When the reaction C6H18NSi2* → CH2* + C5H16NSi2* at a full inhibitor layer of hexamethyldisilazane (bound by SiMe3(NHSiMe3) → Si2C6H18N* + ½ H2; 2.0 per nm²) on bare tungsten(110) (1.48 nm² periodic slab model) is calculated with r2SCAN+rVV10 (remark: some of the layer's molecules broke further as it was packed), the dTS(Si–C) of the bond cleaved in the reaction is 2.04 Å, the TS imaginary frequency (lower bound) is 81 cm^-1 and the ZPE correction to Ea is -0.03 eV.